Computed values

cubic ZnS (F-43m) doped with Ga on 3.12% of the Zn sites (8.0×10²⁰ cm⁻³) (neutral dopants arranged periodically, fixed undoped r2SCAN cell, without spin-orbit interaction) was studied in TASK on r2SCAN geometries (remark: not checked against measurements), where its calculated band center of the majority-spin Ga s states within the gap relative to E_VBM equals 2.89 eV, its calculated bottom of the majority-spin Ga s level in the gap above the valence band edge equals 2.77 eV, its calculated top of the majority-spin Ga s level in the gap above the valence band edge equals 2.93 eV, its occupation of the majority-spin Ga s level in the band gap equals 100 % and its localisation on Ga of the majority-spin Ga s defect level in the gap equals 41 %.